First-principles data

## aqueous-phase [Sr(C2O4)(H2O)6], square antiprismatic, singlet, ligand bound by 2 carboxyl O; ligand, in any protonation state: oxalate
B3LYP-D4/C-PCM with 12 explicit outer waters results
dav(Sr–O_carboxyl): 2.586 Å
average strontium–water bond length: 2.684 Å
no. of H-bonds donated to outer H₂O: 12
number of H-bonds accepted by the solute from the outer waters: 9